crystal	symmetry	case	method	remark	¹¹⁵In isotropic hyperfine constant [MHz]	¹¹⁵In anisotropic HF coupling A_aniso (A∥ = A_iso + 2A_aniso) [MHz]
bixbyite In2O3	Ia-3	Ti on In's site next to interstitial O, charge +2, spin 1/2, on the In site with 6 O at a mean 2.19 Å, about C1 symmetry, nucleus: In with 6 O at 2.10 to 2.31 Å, 4.52 Å from the atom with the most spin	PBEsol on HSE06 geometries	the isotropic part lacks core polarization	-14.2	-0.06